Simulation summary

monoclinic ZnCuSrF6 in No. 5 | r²SCAN | mean electron effective mass 32.00 m_e